HSE run on HfO2 (space group Pca21), Mg on Hf's site next to a vacancy of O (remark: shallow levels aren't counted) finished: q_min (most negative stable charge) = -4 e